Calculated properties

With r2SCAN, we obtain for the (10-11) surface of Tl3TeO3F3 (R3m) (remark: perhaps lowered by a distortion) a surface energy of 0.2 J/m².
Calculations on the (0001) surface of RePt3 (R-3m) (sites: 2) with RPA, on RPBE's structures yield an adsorption energy of CO in the RPA of -1.07 eV.
Calculations on tetragonal Cd1 Mg1 Se2(112) surface (P-4m2, no. 115) with r2SCAN yield an ionization potential of 6.3 eV.
Calculations on Hf26O49Se3 (P1) with HSE06 yield a calculated band gap of 3.5 eV.